## baddeleyite-type HfO2, Ag at an interstitial site, charge +2, spin 1/2, about Ci symmetry, nucleus: O with 3 Hf at 2.03 to 2.14 Å, 4.74 Å from the atom with the most spin, mean of 2 alike
r²SCAN on HSE06 geometries results
remark: in a test radical the isotropic part was over 25% off the all-electron value
isotropic hyperfine interaction with the oxygen-17 nucleus: -3.04 MHz
anisotropic ¹⁷O hyperfine coupling constant b (A∥ = a + 2b): -1.72 MHz

## corundum (Al2O3), complex formed by Y replacing Al and Zn replacing Al, charge +2, spin 3/2, about C1 symmetry, nucleus: O with 3 Al at 1.91 to 2.13 Å, with the most spin
PBEsol on HSE06 geometries results
remark: the ground state is unsure
isotropic hyperfine interaction with the oxygen-17 nucleus: -8.16 MHz
anisotropic ¹⁷O hyperfine coupling constant b (A∥ = a + 2b): -26.3 MHz
¹⁷O CQ: -7.32 MHz
Voronoi spin population of the atom: 0.513 electrons